First-principles data

Crystal & Case & Theory & Remark & Result \\
\hline
freestanding HfO$_{2}$ membrane with (211) faces and 5 cation layers, derived from the antipolar orthorhombic Pbca polymorph & indexed on a 10.0 × 5.2 × 5.0 Å cell, at -3% biaxial strain, bare & one-shot HSE06 on r2SCAN+rVV10 orbitals and geometries & not checked against measurements; the k-mesh can miss a band edge & ionisation energy (mean of both faces) 8.05 eV; electron affinity (mean of both faces) 2.51 eV; calculated band gap (counting any surface states) 5.5 eV \\
a free-standing (101) film of 5 cation layers cut from tetragonal (P42/nmc) ZrO2 & indexed on a 3.6 × 3.6 × 5.2 Å cell, with 2 H2O taken up on each face per 45 Å² cell & r2SCAN+rVV10 & the same calculation in HSE06 missed its lab check; sensitive to the arrangement of H; the k-mesh can miss a band edge & ionisation energy (from the bulk band edge, mean of both faces) 6.97 eV \\